Mn3Re3Cd2Ge4 (Cmmm) was studied in r²SCAN+rVV10 (remark: doubtful: the cell and its end members may not have kept one structure), where its energy of mixing from Mn3CdGe2 and Re3CdGe2 in the P6/mmm structure equals -39.23 meV/atom.